Calculated properties

Task: estimate the r2SCAN+rVV10 result for (cyclopentadienyl)tris(dimethylamido)hafnium adsorbed on a full inhibitor layer of CF3COOH (bound by CF3COOH → C2O2F3* + ½ H2; 6.3 per nm²) on bare Ru(0001) (1.57 nm² cell) (remark: the adsorbed precursor is ionized, so this holds only at about one per cell).
Answer: shortest H–F distance between the molecule and an inhibitor (H in the molecule, F in the inhibitor) 2.48 Å, Hf height of the precursor above the pristine layer's top heavy atom 4.1 Å and Q_Bader(adsorbate) 0.42 e

Task: estimate the r2SCAN+rVV10 result for tricarbonyl(trimethylenemethane)ruthenium adsorbed on a full inhibitor layer of (dimethylamino)dimethyl(3,3,3-trifluoropropyl)silane (bound by SiMe2(C2H4CF3)(NMe2) + H* → SiC5H10F3* + C2H7N; 0.7 per nm²) on methylated amorphous SiO2 (a model of SiOCH), with 2.8 Si-CH3 and 1.4 OH per nm² (1.45 nm² cell) (remark: one patch of a glass that a learned potential made; the slab may have a lower form).
Answer: shortest H–F distance between the molecule and an inhibitor (H in the molecule, F in the inhibitor) 2.50 Å, Ru height of the precursor above the pristine layer's top heavy atom 0.2 Å and Q_Bader(adsorbate) 0.00 e

Task: estimate the r2SCAN+rVV10 result for tetrakis(dimethylamido)hafnium adsorbed on a full inhibitor layer of hexafluoroacetylacetone (enol) (bound by Hhfac + OH* → C5HO2F6* + H2O; 2.5 per nm²) on a-HfO2 (6.7 OH/nm²) (cell footprint 1.19 nm²) (remark: one patch of a glass that a learned potential made).
Answer: shortest H–F distance between the molecule and an inhibitor (H in the molecule, F in the inhibitor) 2.42 Å, Hf height of the precursor above the pristine layer's top heavy atom 2.1 Å and Q_Bader(adsorbate) 0.06 e

Q: What does r2SCAN+rVV10 give for bis(ethylcyclopentadienyl)ruthenium adsorbed on a full inhibitor layer of hexafluoroacetylacetone (enol) (bound by Hhfac → C5HO2F6* + ½ H2; 2.8 per nm²), less one molecule per cell, on bare TiN(100) surface (cell footprint 1.78 nm²) (remark: its electronic state is in doubt)?
A: The shortest H–F distance between the molecule and an inhibitor (H in the molecule, F in the inhibitor) is 2.48 Å, the Ru height of the precursor above the pristine layer's top heavy atom is 1.6 Å and the Q_Bader(adsorbate) is 0.08 e.